Calculated properties

cubic Cs3Sb (Fm-3m); GGA-PBE; formation energy: -0.34 eV/atom
Ge2SnTiO6 (P4mm); GGA-PBE (remark: doubtful: it includes the strain energy of another functional's geometry); formation energy: -1.65 eV/atom
YSc3Ga3N7 (R3m); SCAN (remark: doubtful: it includes the strain energy of another functional's geometry); formation energy: -1.24 eV/atom
MgZnSSe (R3m); GGA-PBE; formation energy: -0.86 eV/atom
Sn4S5Se3 (Cm); PBE+D3(BJ); formation energy: -0.46 eV/atom
TiPd4Te6Se4 (P3m1); vdW-DF-cx; formation energy: -0.37 eV/atom
Bi4PO4Br (C2/m); SevenNet-0 (machine-learned potential); formation energy: -0.93 eV/atom
CdSnO2 (P4/nmm); rev-vdW-DF2; formation energy: -1.06 eV/atom
SnGe4Si (P3m1); r²SCAN (remark: doubtful: it includes the strain energy of another functional's geometry); formation energy: 0.07 eV/atom
K8SeS3 (Pm-3m); MACE-MPA-0+D3(BJ) (machine-learned potential); formation energy: -1.17 eV/atom
InAlS3 (P63/mmc); r²SCAN (remark: doubtful: it includes the strain energy of another functional's geometry); formation energy: -0.93 eV/atom
TiNiSi2 (Pmn21); GGA-PBE (remark: doubtful: it includes the strain energy of another functional's geometry); formation energy: -0.53 eV/atom